DFT results

We ran DFT (r2SCAN) on La2PtO2 in I4/mmm and found that its Bader volume averaged over La sites is 19.6 Å^3, its Bader volume averaged over Pt sites is 35.2 Å^3 and its Bader volume averaged over O sites is 12.9 Å^3.
When orthorhombic lanthanum diantimonide in Cmce is calculated with r2SCAN+rVV10, the Bader volume averaged over La sites is 23.4 Å^3 and the Bader volume averaged over Sb sites is 34.3 Å^3.
When monoclinic rubidium carbonate in P21/c is calculated with DFT (r2SCAN), the Bader volume averaged over Rb sites is 25.5 Å^3, the Bader volume averaged over C sites is 3.6 Å^3 and the Bader volume averaged over O sites is 17.3 Å^3.
When Hf3Ru4Sb in R-3m is calculated with DFT (r2SCAN), the Bader volume averaged over Hf sites is 12.6 Å^3, the Bader volume averaged over Ru sites is 19.4 Å^3 and the Bader volume averaged over Sb sites is 18.9 Å^3.